Simulation summary

crystal & symmetry & case & method & remark & result \\
\hline
trigonal Mn$_8$SeTe$_7$ & P3m1 & at the lattice parameters of Zn$_8$SeTe$_7$ & r2SCAN meta-GGA & - & largest atomic spin magnetic moment 4.529 μ_B \\
InGaAlVAs4 & Pm & - & PBEsol+SOC & - & largest atomic spin magnetic moment 1.874 μ_B; maximum absolute site-resolved orbital moment m$_{orb}$ 0.037 μ_B \\
tetragonal Cs$_2$SrMnI$_5$Br & I4mm & - & r²SCAN+rVV10 & - & largest atomic spin magnetic moment 4.561 μ_B \\
tetragonal AgCuAsO$_4$ & I$\bar{4}$ & - & LDA+U & - & largest atomic spin magnetic moment 0.577 μ_B \\
CaLa2VO6 & R-3 & - & MS-PBEl & - & largest atomic spin magnetic moment 0.928 μ_B \\
InNiF6 & R-3 & -1.5% uniaxial strain along [0001] & HSE06 hybrid DFT & doubtful: the run may have ended in a false, metastable or unconverged electronic or spin state & largest atomic spin magnetic moment 0.909 μ_B \\
monoclinic MnZnCl$_2$ & C2/m & at the lattice parameters of MnHgCl$_2$ & HSE06 hybrid DFT & doubtful: it relaxed to a cell whose proportions differ from the given one's by over 8% & largest atomic spin magnetic moment 4.622 μ_B \\
rhombohedral OsAlCl$_6$ & R$\bar{3}$m & - & HSE12 & not the ground state & largest atomic spin magnetic moment 0.871 μ_B \\